First-principles data

ordered MoSe$_{0.25}$Te$_{1.75}$ (space group P3m1), [1$\bar{1}$00] axis strained uniaxially by -1% by PBEsol → calculated band gap 0.46 eV